Calculated properties

PBE predicts that Rh2Ge (rhodium germanide) (Pnma, #62) has a density ρ of 10.82 g/cc, an energy relative to competing phases of -42 meV atom⁻¹, a cohesive energy of 5.51 eV/atom and a D(EF) of 0.89 per eV per atom. In the lab, it shows a density of 11.2 g/cm³ (calculated from X-ray cell).

PBE gives ferric phosphate (Cc, #9) a density ρ of 2.34 g/cc and a cohesive energy of 5.31 eV/atom. Experiment gives FePO4 (α, P3121) a density of 3.05 g/cm³ (298 K, average of five determinations, crystal structure).

r2SCAN predicts that α-vanadium(V) oxide (Pmmn, #59) has a density ρ of 3.39 g/cc, an energy relative to competing phases of 9 meV atom⁻¹ and a cohesive energy of 5.83 eV/atom. Experimentally, it has a density of 3.4 g/cm³ (α) and a cohesive energy of 5.56 eV per atom.

r²SCAN+rVV10 gives B2O3 (C2) a density ρ of 2.48 g/cc, an energy relative to competing phases of 30 meV atom⁻¹ and a cohesive energy of 6.78 eV/atom. When B2O3 (amorphous) is measured, the density is 1.84 g/cm³ (glass, relative density). When B2O3 (phase not stated) is measured, the cohesive energy is 3145.7 kJ/mol (298 K, enthalpy of atomisation at 298.15 K).

r²SCAN+rVV10 gives PdBrCl (P2_1, #4) a density ρ of 5.21 g/cc, an energy relative to competing phases of 7 meV atom⁻¹ and a cohesive energy of 2.96 eV/atom.

PBE predicts that D023-ZrGa3 (I4/mmm) has a density ρ of 7.13 g/cc, an energy relative to competing phases of -64 meV atom⁻¹, a cohesive energy of 4.01 eV/atom and a D(EF) of 0.25 per eV per atom.

r2SCAN gives Sc2CBi (P6_3/mmc, #194) a density ρ of 6.86 g/cc, an energy relative to competing phases of -60 meV atom⁻¹, a cohesive energy of 5.27 eV/atom and a D(EF) of 0.28 per eV per atom.

PBE predicts that lithium aluminum selenide (Pna2_1, #33) has a density ρ of 3.35 g/cc, an energy relative to competing phases of -81 meV atom⁻¹ and a cohesive energy of 3.67 eV/atom.